[PBEsol] cubic RuYNaH₆ (F4̄3m, cubic), -2.4% (111) biaxial strain: static dielectric constant = 11.7
[r2SCAN] BeMg3O4 (I-42m): static dielectric constant = 6.4
[PBEsol] monoclinic AgYO₂ (C2/m, monoclinic) (remark: doubtful: it relaxed to a cell whose proportions differ from the given one's by over 8%): static dielectric constant = 10.7
[PBEsol] monoclinic Zn₃Mg₃S₂Se₄ (Cm, monoclinic), cell parameters taken from Cd₃Zn₃S₂Se₄: static dielectric constant = 8.9
[r2SCAN+D3(BJ)-ATM] rhombohedral NaNCO (R3̄, rhombohedral): static dielectric constant = 3.7
[r2SCAN] monoclinic AgCuSc₂Se₄ (Cm, monoclinic), under 1.5 GPa pressure (remark: doubtful): static dielectric constant = 18.0
[PBEsol] monoclinic Rb₂SiF₂Cl₄ (C2/m, monoclinic): static dielectric constant = 6.0
[r2SCAN] MgIn2SnN4 (I-42m), on the lattice of MgGa2SnN4 (remark: doubtful): static dielectric constant = 9.2